rhombohedral Rh4TiMg3 in R-3m by r2SCAN → optical dielectric constant (real part, 633 nm) 0.96, Im(ε) at 633 nm 22
cubic AuMg23Y6 in Fm-3m by r2SCAN → optical dielectric constant (real part, 633 nm) -13, Im(ε) at 633 nm 21
tetragonal SnZn4Pt3Sr2 in P-4m2 by r2SCAN → optical dielectric constant (real part, 633 nm) -6.5, Im(ε) at 633 nm 20
trigonal Zn2Ag2CaBa in P-3m1 by r2SCAN → optical dielectric constant (real part, 633 nm) -11, Im(ε) at 633 nm 12
tetragonal SnIr4Sr2Ge3 in P-4m2 by r2SCAN → optical dielectric constant (real part, 633 nm) -4.0, Im(ε) at 633 nm 14
tetragonal Cu4Mg2Sr in I4/mcm by r2SCAN → optical dielectric constant (real part, 633 nm) -10, Im(ε) at 633 nm 8.6
orthorhombic VHfSi in Pnma by r2SCAN → optical dielectric constant (real part, 633 nm) 2.8, Im(ε) at 633 nm 21
Sc6MgNi2 in Immm by r2SCAN → optical dielectric constant (real part, 633 nm) -3.4, Im(ε) at 633 nm 16